Computed values

With hybrid DFT (HSE06), we obtain for monoclinic Tl2CaZrS4 (space group #15) a calculated lowest direct bandgap of 2.01 eV.

With DFT (r2SCAN), we obtain for Li4MgP2 (space group Pmm2) a volumetric mass density of 1.76 g/cm³, a formation energy with respect to competing phases of 47 meV per atom and a cohesive energy of the solid of 2.91 eV atom⁻¹.